Computed values

Crystal, Space group, Case, Theory, Remark, E_vac − EF [eV]
SnBiSe, "P3m1, trigonal", "2D form, 2 layers", mTASK, doubtful, 2.54